* MgWB4 (P6/mmm): r²SCAN real dielectric function ε1(633 nm) -4.8, ε″(633 nm) 15